Computed values

Task: estimate the r2SCAN result for an O atom (bonded to 3 In and 1 Zn; 2.79 Å from the defect) at interstitial H (charge -1; as H on metal; nearest metals In at 2.1 Å, In at 2.1 Å, Zn at 2.7 Å, Ga at 2.7 Å and In at 2.7 Å) in amorphous InGaZnO4 (remark: such values missed their lab check; a learned potential made the glass; usually not the lowest form at this charge).
Answer: ¹⁷O quadrupole coupling constant (C_Q) 2.06 MHz and asymmetry parameter η of the electric field gradient tensor 0.57

Task: estimate the LDA result for polar Pca2₁ Hf$_{0.5}$Zr$_{0.5}$O$_2$ containing Co on 3.12% of cation sites together with compensating O-site vacancies on 1.56% of O sites (at zero stress, single quasirandom Zr$_{16}$Hf$_{15}$CoO$_{63}$ supercell without domain walls, tensor axes: 1 long axis, 3 along P (P = 0 in fluorite)) (remark: not checked against measurements; the gap is narrow, which makes responses unsure).
Answer: elastic stiffness constant C$_{44}$ 84 GPa, elastic stiffness constant C$_{55}$ 86 GPa and elastic stiffness constant C$_{66}$ 124 GPa

Task: estimate the a collision-limit estimate on r²SCAN-D4//PBE0-D3(BJ) result for the gas-phase reaction SiMe2(NH2)2 → SiMe(NH2)2 + Me (remark: not checked against measurements).
Answer: log10 of the upper-bound first-order rate constant (s⁻¹) in the high-pressure limit at 200 °C -20.3, log10 of the upper-bound first-order rate constant (s⁻¹) in the high-pressure limit at 300 °C -13.4 and log10 of the upper-bound first-order rate constant (s⁻¹) in the high-pressure limit at 400 °C -8.6

Q: What does PBEsol give for the band of the skeletal bend at CH bonded to two C and Hf (mixed with the skeletal bend at Hf bonded to six C and four O; bend of CH bonded to two C and Hf; the higher in wavenumber of 2 such; one mode per cell) at the reacting site after the step O-H* + Hf(MeCp)2Me(OMe) → O-Hf(MeCp)2(OMe)* + CH4 on hydroxylated α-Al2O3(0001), with 15.3 bridging OH per nm² (1.4 nm² cell) (remark: such values missed their lab check in r2SCAN+rVV10; the product may have lower forms)?
A: The ω$_{harm}$ is 841 cm⁻¹.

Task: estimate the r²SCAN+rVV10 result for bis(cyclopentadienyl)dihydridomolybdenum adsorbed on a full inhibitor layer of acetylacetone (enol) (bound by Hacac → C5H7O2* + ½ H2; 2.7 per nm²), less one molecule per cell, on W (110), bare (1.48 nm² supercell).
Answer: shortest distance from the molecule's C to the surface's W 2.17 Å, shortest distance from the molecule's Mo to the surface's W 2.72 Å, vertical distance of the precursor's Mo above the undisturbed layer's highest heavy atom -1.0 Å and net charge of the adsorbed molecule by Bader charge analysis -1.54 e

Q: What does r²SCAN+rVV10 give for the etch step (*O)3SiCl + Cl2(g) → (*O)2SiCl2 + *OCl (Cl2 breaking the Si-O back bond) on low-cristobalite SiO$_2$(101) carrying 4.9 single silanol (≡Si–OH) sites per nm² (1.63 nm² surface cell) (remark: so low a frequency is only rough)?
A: The lower-bound value of the transition structure's imaginary frequency is 130 cm⁻¹.

Q: What does LAK + Landauer transport give for Ru solute at the bcc Mo Σ13 (510)[001] STGB (dopant on Mo site, 1.32 dopant atoms/nm²) (remark: the same calculation in r2SCAN missed its lab check on pure metals' clean boundaries; may not be converged)?
A: The added area-specific resistance vs. the undoped boundary is -0.015 fΩ m², the specific resistance is 0.610 fΩ m², the average reflection probability R is 42.1 % and the conductance per area from the Landauer formula is 0.6900 ×10¹⁵ S/m².

Task: estimate the ωB97M-V with measured sublimation enthalpies and rev-vdW-DF2's formation energy of the solid result for the reaction Ni(tmeda)Cl2(g) + 8 SiH2Cl2(g) → NiSi2(s) + tmeda(g) + 6 SiHCl3(g) + 5 H2(g) (tmeda: tetramethylethylenediamine) (remark: this method missed its lab check).
Answer: enthalpy change of the reaction at 298 K -2.04 eV

Q: What does transition-state theory on r²SCAN+rVV10 give for MoO2Cl2 adsorbed on a full inhibitor layer of aniline (bound by aniline → aniline*; 1.8 per nm²) on bare Pt(111) (1.67 nm² cell) (remark: not checked against measurements; with estimated vibrations)?
A: The Arrhenius E$_a$ for molecular desorption at 400 °C is 1.41 eV, the log10 of the prefactor of molecular desorption in s⁻¹ at 400 °C is 17.4, the log10 k$_{des}$ (k$_{des}$ in s⁻¹) for desorption of the intact molecule at 250 °C is 3.7, the log10 k$_{des}$ (k$_{des}$ in s⁻¹) for desorption of the intact molecule at 400 °C is 6.8 and the log10 k$_{des}$ (k$_{des}$ in s⁻¹) for desorption of the intact molecule at 550 °C is 8.7.

Task: estimate the r2SCAN result for C solute at the Σ5(210)[001] STGB in fcc Cu (lowest-energy site, one solute atom per 0.86 nm²).
Answer: solute-to-nearest-Cu distance for the C solute 2.04 Å, Bader charge on the C solute atom -0.99 e and Voronoi volume V$_V$ of solute C 8.3 Å3

Q: What does LDA give for Mg and Hf co-doped wurtzite AlN (16.7% and 16.7% of cation sites, respectively) ((0001)-oriented film at +1% biaxial strain, single Al$_{32}$Mg$_8$Hf$_8$N$_{48}$ special quasirandom structure) (remark: not checked against measurements)?
A: The a is 3.251 Å and the c-axis lattice constant is 4.922 Å.

Task: estimate the ωB97M-V/SMD//B3LYP-D4 with no outer waters result for [Co(C$_2$H$_4$NO$_2$)$_2$(H$_2$O)$_2$] in aqueous solution (octahedral, quartet, ligand bound by 2 amine N and 2 carboxyl O; ligand, in any protonation state: glycinate).
Answer: WBI of the Co–O bond to the ligand's carboxyl group 0.18, Wiberg bond order between cobalt and the ligand's amine nitrogen 0.20 and WBI(Co–OH₂) 0.13

Q: What does ωB97M-V//ωB97X-D3(BJ) give for Hf(NCO)$_2$(g) dissociating to Hf(NCO)(g) and NCO(g) (remark: not checked against measurements)?
A: The BDE at 0 K is 5.33 eV.

Q: What does r2SCAN give for C$_{\mathrm{Si}}$-Mg$_{\mathrm{Si}}$ in beta-Si$_3$N$_4$ (charge -1, C1 symmetry, local vibrational mode: the 3rd highest of 3 found about its light atoms, mostly of atoms other than the defect's C, in a phonon gap) (remark: its lab check passed, but had no case like this; further local modes may be missing; may lie within the host's longitudinal optical band)?
A: The ¹²C→¹³C isotope shift of the harmonic frequency for the defect's C atom is -1.9 cm⁻¹.

Task: estimate the HSE06 on r²SCAN+rVV10 geometries result for polar orthorhombic (Pca21) ZrO2 with Y on 12.5% of the cation sites and compensating vacancies on 3.12% of the O sites, with the dopants clustered on neighbouring sites (stress-free, Zr28Y4O62 cell, lowest unconstrained path found for polarization reversal in 32 formula units) (remark: not checked against measurements; the polar phase is strongly distorted).
Answer: barrier height for polarization switching 51.8 meV per formula unit

Q: What does LAK ΔSCF on r²SCAN geometries give for an O atom (bonded to 2 Hf at 2.06 to 2.18 Å and 1 W at 2.09 Å; 2.0 Å from the defect's centre; 2.1 Å into the orthorhombic Hf0.5Zr0.5O2 from the electrode's outer plane that the polarization points away from) at an O vacancy (3.9 Å into the orthorhombic Hf0.5Zr0.5O2 from the electrode's outer plane that the polarization points away from) in a stack of slab of orthorhombic Hf$_{0.5}$Zr$_{0.5}$O$_2$ between the (001) faces of two tungsten electrodes, with a further 6.0 O atoms per square nanometre (remark: atoms' shifts narrowly missed their lab check; one small model of the interface; the stack has a lower, rebuilt form; includes a wider rearrangement of the stack; the oxide's binding energies are probably too high)?
A: The O 1s binding energy relative to the Fermi level, calibrated to one measured line is 529.99 eV.

Task: estimate the CCSD(T)//ωB97X-D3(BJ) result for the gas-phase dissociative ionization e⁻ + 1-C4H8 → allyl + CH3⁺ + 2 e⁻ (parent molecule: 1-butene, allyl: allyl radical).
Answer: 0 K thermochemical threshold energy 12.97 eV

Q: What does PBE0-D3(BJ)//ωB97X-D3(BJ) give for the gas-phase dissociation Hf(NCO)3 → Hf(NCO)2 + NCO (remark: not checked against measurements)?
A: The BDE at 0 K is 5.39 eV.

Q: What does LAK on r²SCAN geometries give for a Ga atom (bonded to 4 O; 3.12 Å from the defect) at interstitial H (charge -1; as a hydroxyl; nearest metals Ga at 2.5 Å, Ga at 2.5 Å, Ga at 2.7 Å, Ga at 3.0 Å and Ga at 3.1 Å) in amorphous indium gallium oxide with an atomic In:Ga ratio of 1:5 (remark: such values missed their lab check; a learned potential made the glass; metals trap two of the electrons, and in HSE06 such forms are almost never as stable as charge +1; includes a lasting rearrangement of the glass)?
A: The ⁷¹Ga NMR quadrupolar coupling parameter C_Q is 12.2 MHz.

Task: estimate the PBEsol ΔSCF on r²SCAN+rVV10 geometries result for a surface Al atom (bonded to 7 Al, and to 2 O of the adsorbate; 0.1 Å above the adsorbate-free surface's top heavy atom; one of 2 alike) beside reacted O3 (split into 3 × O (on Al)) on bare (111)-oriented aluminum surface (surface coverage 0.91 nm⁻²) (remark: its lab check passed, but had no case like this; other products may be lower).
Answer: Al 2p3/2 binding energy (referenced to the Fermi level, calibrated to one measured line) 73.52 eV and Al 2p3/2 core-level shift with respect to the substrate line 0.87 eV

Task: estimate the r2SCAN result for an O vacancy in a stack of amorphous Al2O3 between Mo(110) electrodes with 6.2 more O per nm² (1.2 Å from the electrode's outer plane at interface 2, at a site bonded to 1 Al + 3 Mo, 8.9×10¹³ per cm²) (remark: one site in one model; not checked against measurements).
Answer: formation energy with E$_F$ at the electrode Fermi level, relative to O$_2$ molecules 4.23 eV, scavenging energy for moving this site's O to an interstitial site inside the electrode (negative = favourable) 3.09 eV and segregation energy of this site's O to the nearer interface (negative = segregation favored) 0.12 eV

Q: What does r²SCAN+rVV10 give for an N atom (bonded to 2 C and Sn) of intact adsorbed Sn(NMe2)4 on bare NiAl(110) (coverage 1.08 per nm²) (remark: partly dissociated, with a bond stretched by over 18%)?
A: The N–C bond length is 1.44 Å, the N–Sn bond length is 2.06 Å and the height z (z = 0 at the top heavy atom of the adsorbate-free surface) is 4.4 Å.

Task: estimate the DD-PBE0 on HSE06 geometries result for Na$_{\mathrm{Ga}}$ in GaN (-1 charge state, S = 1/2, symmetry close to Cs).
Answer: net unpaired spin on all gallium atoms combined -0.02 electrons, net unpaired spin on all nitrogen atoms combined 0.99 electrons and net unpaired spin on all sodium atoms combined 0.02 electrons

Q: What does r²SCAN ΔSCF on HSE06 geometries give for an O atom (bonded to 2 Si at 1.61 to 1.62 Å with an angle of 150°; 2.3 Å from the defect's centre; 6.5 Å into the amorphous SiO2 from the interface) at an O vacancy (charge +1; spin moment 1 μB; 5.9 Å into the amorphous SiO2 from the interface) in a stack of a-Al$_2$O$_3$-coated a-SiO$_2$ (remark: atoms' shifts narrowly missed their lab check; one small model of the interface; the mean of any spin-split line; includes this model's interface dipole)?
A: The O 1s chemical shift from the average binding energy in the bulk-like region of the amorphous Al$_2$O$_3$ in the absence of the defect is 1.41 eV.

Task: estimate the PBE0-D3(BJ) result for the gas-phase reaction LaF3 → LaF2 + F.
Answer: d$_{reactant}$(La-F), leaving ligand 2.102 Å, cumulative Wiberg-Mayer bond order of the leaving ligand to the remaining fragment 0.87, relaxed force constant of the bond that breaks 248 N/m, QTAIM charge of the leaving ligand in the reactant -0.76 e and bond snapping energy (electronic, unrelaxed fragments) 641 kJ/mol

Q: What does ωB97M-V//r²SCAN+rVV10 give for the etch step SF4(g) → 2 F (each on 1 Hf) + SF2 (on 1 O) (SF4 breaking its S-F bond) on bare a-HfO$_2$ (1.19 nm² surface cell) (remark: not checked against measurements; one patch of a glass that a learned potential made)?
A: The reaction energy from the separated reactants to the product is -3.65 eV.

Q: What does r²SCAN+rVV10 give for Ta(NMe2)5 adsorbed on 4H-SiC(0001), with one OH on each top Si atom (coverage 1.02 per nm², intact) (remark: an idealized termination)?
A: The slab deformation energy is 0.01 eV, the deformation energy of the adsorbate is 0.06 eV, the adsorbate-surface interaction energy E$_{int}$ at the adsorbed geometry is -0.80 eV and the ΔE$_c$,nl on adsorption (nonlocal dispersion term) is -0.69 eV.

Task: estimate the r²SCAN with spin–orbit coupling + Boltzmann transport with a constant mean free path result for BaAs$_3$ (C2/m, No. 12) (r2SCAN-relaxed structure, c < b < a) (remark: the same calculation in r2SCAN missed its lab check; without dispersion, so weakly bound layers or chains may lie too far apart; its Fermi surface is small, so slight doping could change this greatly; it has a gap, or nearly one, in some functional, so may be no metal; so anisotropic that a polycrystal's value can lie far from the mean).
Answer: orientation-averaged normal Hall coefficient at 295 K (low field, negative for n-type conduction) -298 ×10⁻¹⁰ m³/C

Q: What does ωB97M-V//ωB97X-D3(BJ) give for the gas-phase dissociation BOBr → BBr + O (remark: not checked against measurements)?
A: The BDE at 0 K is 8.31 eV.

Q: What does PBEsol + Boltzmann transport give for yttrium-terminated CrB-type YSi(010) with an atomically flat, uncontaminated surface ((Si) subsurface layer 0.68 Å below the top layer as cut, p(1×1) cell) (remark: the same calculation in r2SCAN missed its lab check on pure metals)?
A: The 1 − p, with p the Fuchs specularity parameter (0 for specular reflection) is 0.073, the direction-averaged (ρ − ρ$_{bulk}$)·d per surface of a thick film is 3.76 μΩ cm nm, the (ρ − ρ$_{bulk}$)·d per surface of a thick film, current parallel to [001] is 1.39 μΩ cm nm, the (ρ − ρ$_{bulk}$)·d per surface of a thick film, current parallel to [100] is 6.13 μΩ cm nm, the surface diffuseness 1 − p of the unrelaxed structure (0 = fully specular) is 0.071 and the (ρ − ρ$_{bulk}$)·d per surface of a thick film in the fully diffuse limit is 51.20 μΩ cm nm.

Task: estimate the PBE0-D3(BJ)//ωB97X-D3(BJ) result for the gas-phase dissociative ionization e⁻ + TaCl5(thf) → TaCl4(thf) + Cl⁺ + 2 e⁻ (thf: tetrahydrofuran) (remark: not checked against measurements).
Answer: 0 K thermochemical threshold energy 16.67 eV

Task: estimate the LAK on r²SCAN geometries result for the metal atom (of those within 4 Å) whose 1s level changes most at interstitial H (charge +1) in amorphous In-Ga-Zn oxide (In:Ga:Zn = 2:1:3) (remark: such values missed their lab check, which had only other elements; a learned potential made the glass).
Answer: 4-site mean of the magnitude of C_Q = eQV_zz/h for In-115 where the atom in question is In 188 MHz, magnitude of the ¹¹⁵In NQCC C_Q, lowest of 4 In-occupied sites 33 MHz, unsigned quadrupolar coupling C_Q of the ¹¹⁵In nucleus, greatest value among 4 sites where the species is In 288 MHz and standard deviation (1σ) of the magnitude of the ¹¹⁵In quadrupolar coupling constant C_Q over 4 In sites 114 MHz